Q: What does DFT-PBEsol give for TiMoNiRu5 (space group Pmm2) (remark: doubtful: two programs disagree under PBEsol)?
A: The n(589 nm) is 3.752, the extinction coefficient κ (λ = 589 nm) is 5.359 and the extinction coefficient κ (λ = 193 nm) is 2.607.

Task: estimate the DFT-PBEsol result for CdHf₄C₂As (space group P6̄m2) (remark: doubtful).
Answer: n(589 nm) 2.654